DFT results

1. Sc3AlO (Pm-3m, cubic): WC electronic DOS in a window of about ±0.2 eV centered on the Fermi energy 0.672 states/eV per atom